Simulation summary

compound & space group & system & theory & result \\
\hline
rhombohedral Ba$_{2}$NBr & R-3m & - & TASK & calculated lowest direct band-gap energy E$_{dir}$ 2.099 eV \\
orthorhombic RbKAu$_{2}$SeS & Amm2 & ε$_{biax}$ = +1% in the (001) plane, all other strains zero & r²SCAN & average nearest-neighbor distance ⟨d$_{NN}$⟩ 2.695 Å; minimum distance from S to its nearest neighbors 2.319 Å; longest center-to-vertex distance in the S coordination polyhedron 2.319 Å \\